DFT results

crystal  symmetry  functional  theoretical band gap [eV]
Sr2PbSnO6  P21/c  GAM  1.0
VWCN  Amm2  PBEsol+DMFT  0.0